Calculated properties

crystal; system; functional; remark; result
bare Ir(111) surface; "N atom (bonded to 2 C and Ta; N-C 1.45 to 1.47 Å, N-Ta 2.06 Å) of intact adsorbed Ta(NMe2)5, coverage 0.98 per nm²"; r2SCAN ΔSCF on r2SCAN+rVV10 geometries; "its lab check passed, but had no case like this; partly dissociated, with a bond stretched by over 18%"; N 1s core-level binding energy relative to EF (calibrated against one experimental peak) 397.72 eV
Ru(0001) with 1 ML of H in fcc sites; "N atom (in C8H25MoN4; bonded to H, 2 C and Mo) of reacted Mo(NMe2)4 (turned into C8H25MoN4 (with H from the slab, on Ru)), coverage 0.99 per nm²"; PBEsol ΔSCF on r2SCAN+rVV10 geometries; "its lab check passed, but had no case like this; other products may be lower"; N 1s core-level binding energy relative to EF (calibrated against one experimental peak) 399.63 eV
β-Si3N4(0001) surface with 6.0 NH2 and 6.0 NH groups per nm²; "surface N atom (bonded to 2 H and Si, and to Si of the adsorbate; donating an H bond to N; level with the adsorbate-free surface's top heavy atom) beside the adsorbed product of the step N-H* + N-Si(SiCl3)Cl2* → (N)2Si(SiCl3)Cl* + HCl (earlier: Si2Cl6 binds at N-H and loses Cl as HCl; SiCl3 = trichlorosilyl), coverage 0.67 per nm²"; HSE06 ΔSCF on r2SCAN+rVV10 geometries; "its lab check passed, but had no case like this; the product may have lower forms"; "N 1s binding energy (referenced to the vacuum level of the adsorbate-free surface, calibrated to one measured line) 402.68 eV; N 1s binding energy shift relative to the substrate peak 2.24 eV"
amorphous SiO2 with 4.1 OH per nm²; "N atom (in C6H16NSi; bonded to 2 C and Si; accepting an H bond from O) of reacted SiH3(NiPr2) (split into C6H16NSi (on O) and H (on Si)), coverage 0.69 per nm²"; PBEsol ΔSCF on r2SCAN+rVV10 geometries; "its lab check passed, but had no case like this; one small patch, and a learned potential made the glass; the surface is metastable, as it has a lower form; other products may be lower"; N 1s binding energy (referenced to the vacuum level of the adsorbate-free surface, calibrated to one measured line) 404.43 eV